amorphous Si3N4 with surface densities of 4.3 NH2 and 4.3 NH per nm², (cyclopentadienyl)tris(dimethylamido)hafnium adsorbed on a full inhibitor layer of 1,2,4-triazole (bound by triazole + NH2* → C2H2N3* + NH3; 3.4 per nm²), less one molecule per cell,, A = 1.16 nm² per cell by r2SCAN+rVV10 (remark: one patch of a glass that a learned potential made; the slab has a lower form) -> shortest distance from the molecule's C to the surface's H 2.21 angstrom, elevation of the precursor's Hf above the highest non-hydrogen atom of the undisturbed layer 1.3 angstrom, q_Bader of the adsorbed molecule 0.03 e
(3 NH2 + 1 NH3) per 4 top Al atoms on AlN(0001), Mo(C6H6)2 adsorbed, A = 1.00 nm² per cell by r2SCAN+rVV10 (remark: the polar slab has an unscreened field) -> shortest distance from the molecule's C to the surface's H 2.63 angstrom, q_Bader of the adsorbed molecule 0.02 e